Q: What does r²SCAN with spin–orbit coupling give for Rb4AuH3 in Pmmm?
A: The valence spin splitting is 0.00 meV, the valence spin splitting coefficient α is 0.00 eV Å, the conduction spin splitting is 0.00 meV and the conduction spin splitting coefficient α is 0.00 eV Å.

Q: What does r²SCAN with spin–orbit coupling give for trigonal AlCaIO₆ in P3̄1c?
A: The valence spin splitting is 0.00 meV, the valence spin splitting coefficient α is 0.00 eV Å, the conduction spin splitting is 0.00 meV and the conduction spin splitting coefficient α is 0.00 eV Å.

Q: What does r²SCAN with spin–orbit coupling give for trigonal TiAlKO₄ in P31c?
A: The valence spin splitting is 0.00 meV and the conduction spin splitting is 0.00 meV.

Q: What does r²SCAN with spin–orbit coupling give for Ba2In2O5 in C2/m?
A: The valence spin splitting is 0.00 meV, the valence spin splitting coefficient α is 0.00 eV Å, the conduction spin splitting is 0.00 meV and the conduction spin splitting coefficient α is 0.00 eV Å.